formula & symmetry & case & experimental value & method & remark & result \\
\hline
Sc2C & P-3m1 & Ag substituting for Sc, 25% Ag & - & PBEsol & - & DOS near E$_{F}$ (about ±0.4 eV) 0.759 states/eV per atom \\
tetragonal SrRuSn$_{3}$ & #107 & Pb at the Sn position (6-fold site), substituted fraction x = 1/15 & - & optB88-vdW & doubtful: the cells may differ in a second way, such as a distortion that only some of them made, so their differences needn't come from the stated change & DOS near E$_{F}$ (about ±0.4 eV) 0.611 states/eV per atom \\
rhombohedral Nb$_{3}$MoS$_{7}$Se & #160 & neutral S-site vacancy (site 4 of 7), calculated in a cell of 36 atoms & - & HSE06 & - & DOS near E$_{F}$ (about ±0.4 eV) 0.404 states/eV per atom \\
orthorhombic zinc gallate & #74 & Al at the Zn position, substituted fraction x = 1/4 & - & PBEsol & - & substitution energy E$_{sub}$ -2.68 eV \\
(100)-oriented tetragonal Cd$_{5}$SSe$_{4}$ surface & #82 & 9.5 Å thick film & - & PBEsol & - & ionization potential 5.56 eV \\
tetragonal ScIrAu$_{2}$ & #123 & - & - & r2SCAN+SOC & - & DOS near E$_{F}$ (about ±0.4 eV) 0.183 states/eV per atom \\
orthorhombic AgHgSI & #19 & Te at the I position, substituted fraction x = 1/8 & - & HSE06 & - & calculated max. energy gap near E$_{F}$ 1.856 eV; calculated energy gap between occupied and unoccupied states 0.000 eV \\
tetragonal Sc$_{2}$GeSe$_{4}$ & #141 & Pb at the Ge position, substituted fraction x = 1/4 & - & HSE06 & - & calculated max. energy gap near E$_{F}$ 1.317 eV; calculated energy gap between occupied and unoccupied states 1.317 eV \\
rhombohedral Ba$_{4}$IrO$_{6}$ & #167 & Sb at the Ir position, substituted fraction x = 1/4 & - & PBEsol & - & total spin moment m$_{s}$ of the cell 2 μ_B; max. atomic spin moment m$_{s}$ 0.438 μ_B \\
hexagonal copper germanide & #194 & neutral Ge-site vacancy, calculated in a cell of 24 atoms & - & PBEsol & - & DOS near E$_{F}$ (about ±0.4 eV) 0.276 states/eV per atom \\
CsRb3Pb4Br12 & Im-3m & - & - & HSE06 & doubtful: the cell and its end members may not have kept one structure & mixing enthalpy with respect to Pm$\bar{3}$m CsPbBr$_{3}$ and Pm$\bar{3}$m RbPbBr$_{3}$ -0.025 meV atom⁻¹ \\
monoclinic Bi$_{3}$SbS$_{8}$ & #8 & - & - & r2SCAN+D3(BJ) & - & m$_{e}$* 0.48 m_e \\
(100)-oriented tetragonal CaPt$_{2}$Ga$_{2}$ surface & #129 & 4.1 Å thick film & - & HSE06 & doubtful: it includes the strain energy of another functional's geometry & surface energy per unit area 1.03 J m-2 \\
rhombohedral CrSb$_{3}$Se$_{8}$ & #166 & - & - & r2SCAN+rVV10 & - & atomic volume 25.4 A^3/atom \\
Ca2Pd2Cu & Fdd2 & - & - & SevenNet-0 (machine-learned potential) & without LO-TO splitting & maximum zone-center phonon frequency (no LO-TO splitting) 244 cm^-1 \\
PVS4 & P-1 & neutral V vacancy, 36-atom cell, from the pure elements & - & rVV10 & - & E$_{form}$ 4.38 eV \\
famatinite-type Cu$_{3}$SbSe$_{4}$ & - & Ru at the Sb position, substituted fraction x = 1/4 & - & r2SCAN & - & lattice parameter a 5.601 angstrom; cell parameter along the c axis 11.25 angstrom; average nearest-neighbor distance at the 4-coordinate dopant site 2.363 angstrom; volume change per atom -2.563 % \\
triclinic MoOBr$_{3}$Cl & #1 & - & - & TM & doubtful: it includes the strain energy of another functional's geometry & E$_{f}$ -1.04 eV/atom \\
monoclinic Sn$_{3}$Ge$_{3}$Se$_{4}$Te$_{2}$ & #8 & Bi at the Te position (next to 4 Ge and 2 Sn), substituted fraction x = 1/6 & - & BLYP & - & calculated energy gap between occupied and unoccupied states 0.000 eV \\
TlAlMo2O8 & P-3m1 & neutral O vacancy (1-fold site), 36-atom cell & - & PBEsol & - & calculated max. energy gap near E$_{F}$ 2.535 eV; calculated energy gap between occupied and unoccupied states 1.188 eV \\
SrRhNiSb2 & P4/nmm & - & - & MACE-MPA-0 (machine-learned potential) & - & compression modulus 76 GPa \\
(10$\bar{1}$1)-oriented rhombohedral Au$_{2}$Sn$_{3}$ surface & #167 & 8.8 Å thick film & - & HSEsol+SOC & - & electron work function 4.44 eV \\
Y4Rh2Au & R-3m & (10-11) surface, 8.2 Å film & - & r2SCAN+SOC & doubtful: it includes the strain energy of another functional's geometry & surface energy per unit area 1.08 J m-2 \\
tetragonal Cs$_{6}$KNaS$_{4}$ & #121 & - & - & WC & - & atomic volume 39.3 A^3/atom \\
cubic Ti$_{6}$PtSn & #200 & neutral Pt-site vacancy, 32-atom supercell, elemental reference states & - & PET-OMat-S (machine-learned potential) & - & E$_{form}$ 5.03 eV \\
RbMnO4 & Pnma & (001) surface, 11.4 Å film & - & optPBE-vdW & - & E$_{vac}$ − E$_{CBM}$ 5.38 eV \\
tetragonal Ni$_{3}$ZnAl$_{2}$ & #123 & - & - & r2SCAN & - & lattice parameter a 2.852 angstrom; cell parameter along the c axis 8.618 angstrom; density 6.999 g/cm3; ⟨d$_{NN}$⟩ 2.463 angstrom; closest atom–atom distance 2.451 angstrom \\
monoclinic Hg$_{3}$Zn$_{3}$SeS$_{3}$Te$_{2}$ & #8 & - & - & Stillinger-Weber (force field) & - & shear sound speed (polycrystalline) 1.970 km s⁻¹; elastic-constant Debye temperature T$_{D}$ 223.1 K \\
monoclinic CsCuCdSeS & #12 & - & - & r2SCAN+rVV10 & - & m$_{e}$* 0.33 m_e \\
(010)-oriented monoclinic W$_{2}$CoNi surface & #12 & 6.9 Å thick film & - & HSE06 & doubtful: it includes the strain energy of another functional's geometry & surface energy per unit area 1.70 J m-2 \\
triclinic CuV$_{2}$F$_{12}$ & #2 & - & - & HSE06+D3(BJ) & - & max. atomic spin moment m$_{s}$ 0.849 μ_B \\
tetragonal In$_{4}$GaAs$_{5}$ & #119 & - & Ga0.2In0.8As (alloy, F-43m): band gap = 0.51 eV (film, 300 K, direct, epitaxial single crystal on (100) GaAs, n = 1e17 to 1e18 cm-3, electroreflectance) & HSE06 & - & calculated max. energy gap near E$_{F}$ 0.436 eV; calculated energy gap between occupied and unoccupied states 0.436 eV \\